Calculations on Fe₂CrCSn (P4/mmm, tetragonal) with hybrid DFT (HSE06) yield a DOS near EF (about ±0.4 eV) of 0.281 states/eV per atom, a spin polarisation of the electronic states near the Fermi level of 4.45 % and a largest local magnetic moment (spin contribution) of 2.322 Bohr magnetons. Calculations on the point defect Se_S (site 2 of 2) in HfZr₃S₆ (C2/m, monoclinic) (1/18 substitution) with DFT (r2SCAN) (remark: doubtful: the cells may differ in a second way, such as a distortion that only some of them made, so their differences needn't come from the stated change) yield a DOS near EF (about ±0.4 eV) of 0.337 states/eV per atom. With DFT (PBEsol), we obtain for the point defect V_Al⁰ in AuCu3-type PuAl₃ (calculated in a cell of 32 atoms) a DOS near EF (about ±0.4 eV) of 1.159 states/eV per atom, a total spin moment per cell of 0.000 Bohr magnetons and a largest local magnetic moment (spin contribution) of 4.885 Bohr magnetons. Calculations on Sc₆MoAs₂ (P-62m, hexagonal) with DFT (r2SCAN) yield a DOS near EF (about ±0.4 eV) of 0.659 states/eV per atom. Calculations on the point defect V_Ge⁰ (next to 2 Ge and 2 Sn) in SnGe₃ (I-42d, tetragonal) (calculated in a cell of 32 atoms) with HISS yield a DOS near EF (about ±0.4 eV) of 0.141 states/eV per atom. With hybrid DFT (HSE06), we obtain for a neutral N interstitial in Zr3IrRh2Zn3 (P31m) (27-atom cell) a DOS near EF (about ±0.4 eV) of 0.530 states/eV per atom. With HISS, we obtain for L12 VPd₃ a DOS near EF (about ±0.4 eV) of 0.561 states/eV per atom, a spin polarisation of the electronic states near the Fermi level of -17.98 % and a largest local magnetic moment (spin contribution) of 2.497 Bohr magnetons. With PBEsol+SOC, we obtain for Nb₂CoAl₃ (P6₃/mmc, hexagonal) a DOS near EF (about ±0.4 eV) of 0.695 states/eV per atom. With DFT (PBEsol), we obtain for Sc substituting for Y in Y2Co3ZnGe4 (C222) (1 in 6) a DOS near EF (about ±0.4 eV) of 0.705 states/eV per atom, a spin polarisation of the electronic states near the Fermi level of -9.55 %, a total spin moment per cell of 1.54 Bohr magnetons and a largest local magnetic moment (spin contribution) of 0.588 Bohr magnetons. Calculations on the point defect Al_Zn in HfZrZn₄ (F-43m, cubic) (1/16 substitution) with OFR2 yield a DOS near EF (about ±0.4 eV) of 0.930 states/eV per atom. With LDA+SOC, we obtain for VRh₃ (Pm-3m, cubic) a DOS near EF (about ±0.4 eV) of 0.779 states/eV per atom. Calculations on a neutral Ni vacancy in VNiGa (I4mm) (27-atom cell) with hybrid DFT (HSE06) yield a DOS near EF (about ±0.4 eV) of 0.460 states/eV per atom. Calculations on Ti₄MnAu₃ (P4/mmm, tetragonal) with r2SCAN+rVV10 yield a DOS near EF (about ±0.4 eV) of 0.703 states/eV per atom, a spin polarisation of the electronic states near the Fermi level of 9.20 % and a largest local magnetic moment (spin contribution) of 0.811 Bohr magnetons. Calculations on Mo3VSe7Te (P3m1) with DFT (r2SCAN) yield a DOS near EF (about ±0.4 eV) of 0.167 states/eV per atom, a spin polarisation of the electronic states near the Fermi level of -11.49 % and a largest local magnetic moment (spin contribution) of 1.101 Bohr magnetons. Calculations on Cr4Ga (I4/m) with HISS (remark: doubtful: the average over energy may be far from the value at the Fermi level itself, and can even change the other way) yield a DOS near EF (about ±0.4 eV) of 0.375 states/eV per atom. With rev-vdW-DF2, we obtain for Mg₂ZrPb (P4/mmm, tetragonal) a DOS near EF (about ±0.4 eV) of 0.499 states/eV per atom. Calculations on the point defect V_N⁰ (site 1 of 2) in Zr₄InN₃ (P6₃/mmc, hexagonal) (calculated in a cell of 48 atoms) with DFT (r2SCAN) yield a DOS near EF (about ±0.4 eV) of 0.321 states/eV per atom. With hybrid DFT (HSE06), we obtain for the point defect V_Rh⁰ in RhNiCu₂Al₄ (Amm2, orthorhombic) (calculated in a cell of 32 atoms) a DOS near EF (about ±0.4 eV) of 0.232 states/eV per atom. Calculations on the point defect Ga_Au (site 1 of 3) in Mg₄YAu₅ (P4/mmm, tetragonal) (1/20 substitution) with DFT (r2SCAN) yield a DOS near EF (about ±0.4 eV) of 0.345 states/eV per atom. With hybrid DFT (HSE06), we obtain for Os₄Ga (I4/m, tetragonal) a DOS near EF (about ±0.4 eV) of 0.677 states/eV per atom. With BEEF-vdW, we obtain for the point defect V_As⁰ in Ni₉Ge₂As (P4/mmm, tetragonal) (calculated in a cell of 48 atoms) a DOS near EF (about ±0.4 eV) of 0.825 states/eV per atom. Calculations on the point defect Alᵢ⁰ in Sr₄MoAlO₈ (Cmmm, orthorhombic) (calculated in a cell of 28 atoms) with MGGAC yield a DOS near EF (about ±0.4 eV) of 0.073 states/eV per atom, a spin polarisation of the electronic states near the Fermi level of 100 % and a total spin moment per cell of 4.988 Bohr magnetons. Calculations on a neutral Mg-on-Ag antisite (5-fold site) in Ba2MgAg3Sn4 (P-4m2) (30-atom cell) with SG4 yield a DOS near EF (about ±0.4 eV) of 0.426 states/eV per atom. With r2SCAN+D3(BJ), we obtain for Ca₂MgAu₃Al₄ (P-4m2, tetragonal) a DOS near EF (about ±0.4 eV) of 0.463 states/eV per atom. With hybrid DFT (HSE06), we obtain for the point defect V_Zn⁰ in WFe₄Zn (F-43m, cubic) (calculated in a cell of 24 atoms) a DOS near EF (about ±0.4 eV) of 0.460 states/eV per atom, a spin polarisation of the electronic states near the Fermi level of -21.00 %, a total spin moment per cell of 33.44 Bohr magnetons and a largest local magnetic moment (spin contribution) of 2.774 Bohr magnetons. With rVV10, we obtain for TaW₂MoS₈ (Cm, monoclinic) (remark: doubtful: it relaxed to a cell whose proportions differ from the given one's by over 8%) a DOS near EF (about ±0.4 eV) of 0.276 states/eV per atom. With HSE03+SOC, we obtain for B20 PtAl (P213) a DOS near EF (about ±0.4 eV) of 0.192 states/eV per atom. With DFT (PBEsol), we obtain for the point defect V_Rh⁰ in RhPtGa₄ (P4/mmm, tetragonal) (calculated in a cell of 48 atoms) a DOS near EF (about ±0.4 eV) of 0.441 states/eV per atom. Calculations on Ti₇VMo₄Co₄ (Amm2, orthorhombic) (middle one of the dopant pairs) with DFT (PBEsol) yield a DOS near EF (about ±0.4 eV) of 0.828 states/eV per atom and a defect–defect interaction energy (negative if attractive) of 0.017 eV. Calculations on V5W3Pd4 (I4mm) with DFT (r2SCAN) yield a DOS near EF (about ±0.4 eV) of 0.764 states/eV per atom, a max. Γ phonon freq. (computed cell) of 324.2 cm^-1 and an excess enthalpy over a mechanical mixture of P4/nmm V₂Pd and P4/nmm W₂Pd of 35.71 meV per atom. With rev-vdW-DF2, we obtain for the point defect Lu_Y in YSc₂Pd₄Zn (R-3m, rhombohedral) (1/4 substitution) a DOS near EF (about ±0.4 eV) of 0.624 states/eV per atom. Calculations on La₂AsTe (R-3m, rhombohedral) with DFT (r2SCAN) yield a DOS near EF (about ±0.4 eV) of 0.415 states/eV per atom.